Simulation summary

Q: What does DFT (PBEsol) give for RbKSc2S4 (space group P-6m2)?
A: The calculated largest spacing between adjacent energy levels near the Fermi level is 1.661 eV and the calculated energy gap between occupied and unoccupied states is 1.661 eV.

Q: What does r2SCAN meta-GGA give for the (010) Ga2InAsSb2 surface (space group Cm, monoclinic) (6.5 Å film)?
A: The EA is 4.49 eV.

Task: estimate the r2SCAN meta-GGA result for substitutional germanium on the arsenic site (site 1 of 2) in Al8P3As2Sb3 (space group Cm, monoclinic) (1 in 4).
Answer: length of lattice vector a 27.08 Å, unit cell dimension b 4.046 Å, lattice parameter c 7.117 Å, mean dopant-site bond length (CN = 4) 2.440 Å and volumetric strain based on volume per atom 0.078 %

Task: estimate the TM result for P substituting for Se (5-fold site) in BaSe3 (space group Cmcm) (1 in 24) (remark: doubtful: it includes the strain energy of another functional's geometry).
Answer: substitution energy 1.67 eV

Q: What does r2SCAN+D3(BJ) give for the (001) surface of ScAgTe2 (space group P-421m) (13.7 Å film)?
A: The surface energy σ is 0.50 J/m2.

Task: estimate the SevenNet-l3i5 (machine-learned potential) result for CuGeNO (space group Pmc21, orthorhombic) (remark: without LO-TO splitting).
Answer: highest Γ-point phonon frequency 782 cm^-1

Task: estimate the HISS result for the (101) Al3Ni2Rh surface (space group P4/mmm, tetragonal) (13.8 Å film).
Answer: calculated energy band gap 0.00 eV

Q: What does DFT (PBEsol) give for Ta6Ru7 (space group R-3m)?
A: The lowest zone-centre optic mode frequency (negative when imaginary) is -63.02 cm^-1.

Q: What does DFT (PBEsol) give for Hg3ZnPd4La2 (space group C222, orthorhombic)?
A: The DOS within ~0.4 eV of E_F is 0.517 states/eV per atom, the maximum zone-centre phonon frequency ω_max of the modelled cell is 210.2 cm^-1 and the mixing energy relative to LaPd2Zn2 and LaPd2Hg2 in the I4/mmm structure is 0.696 meV/atom.

Q: What does HSE06 hybrid DFT give for HfCoP (space group Pnma)?
A: The calculated energy gap between occupied and unoccupied states is 0.000 eV.

Task: estimate the optB88-vdW result for Mo2Ti2SeTe7 (space group P3m1, trigonal).
Answer: DOS within ~0.4 eV of E_F 0.393 states/eV per atom

Task: estimate the AM05 result for a neutral vacant manganese site in ZnMn2O6 (space group P-31m, trigonal) (27-atom cell).
Answer: DOS within ~0.4 eV of E_F 0.421 states/eV per atom, spin polarisation in the vicinity of the Fermi level 70.19 %, net spin magnetisation per cell 5.035 Bohr magnetons and largest local magnetic moment (spin contribution) 2.092 Bohr magnetons